Calculated properties

Calculations on NdNpO4 (space group R-3m) with DFT-r2SCAN yield a NV (300 K) of 3.8e+19 cm^-3, a VB1–VB2 splitting in the spin channel of the VBM of 0.52 eV and a separation of the valence-band edges of the two spin channels of 1.73 eV.
Calculations on CrMoO4 (space group Cmmm) with r2SCAN+U yield a NV (300 K) of 3.8e+19 cm^-3, a VB1–VB2 splitting in the spin channel of the VBM of 1.26 eV and a separation of the valence-band edges of the two spin channels of 1.27 eV.
With r2SCAN+U, we obtain for Mg(VO)2(PO4)2 (space group C2) a NV (300 K) of 1.8e+20 cm^-3, a VB1–VB2 splitting in the spin channel of the VBM of 0.10 eV and a separation of the valence-band edges of the two spin channels of 1.34 eV.
With DFT-r2SCAN, we obtain for Gd3FeAlS7 (space group P63) a NV (300 K) of 1.7e+20 cm^-3, a VB1–VB2 splitting in the spin channel of the VBM of 0.80 eV and a separation of the valence-band edges of the two spin channels of 0.01 eV.